DFT results

compound, system, method, remark, result
otherwise pristine 2×1-reconstructed silicon (001) surface, "band of the bend of SiH bonded to three Si (2 modes per cell) at the reacting site before the step Cl* + H* → HCl(g) (at the two atoms of one dimer (Si-Cl and Si-H)), 2.4 nm² supercell", PBEsol, "not checked against measurements; rough, from few k-points", in-plane infrared intensity Ix + Iy per cell 770 km/mol
a-SiO2 (4.1 OH/nm²), "band of the symmetric C-H stretch of CH3 bonded to O (2 modes per cell) at the reacting site after the step O-H* + SiPh(OMe)3 → O-SiPh(OMe)2* + MeOH, 1.5 nm² supercell", rev-vdW-DF2, "not checked against measurements; one small patch, and a learned potential made the glass; the product may have lower forms", per-cell infrared absorption intensity for light polarized normal to the surface 24 km/mol
β-phase Si3N4 (0001) surface with areal densities of 6.0 NH2/nm² and 6.0 NH/nm², "band of the twist of NH2 bonded to Hf and Si (mixed with the rock of NH2 bonded to Hf and Si; 2 modes per cell) at the reacting site after the step N-H* + Hf(OMe)4 → N-Hf(OMe)3* + MeOH, 1.5 nm² supercell", PBEsol, "not checked against measurements; the product may have lower forms; rough, from few k-points", in-plane infrared intensity Ix + Iy per cell 200 km/mol